First-principles data

| Formula | Symmetry | Functional | Mean density of states in a window of roughly ±0.2 eV centred on E_F [states/eV per atom] | Average v_F [10⁵ m/s] |
|---|---|---|---|---|
| tantalum molybdenum nitride TaMoN₂ | P3̄m1 | DFT (r2SCAN) | 0.389 | 6.253 |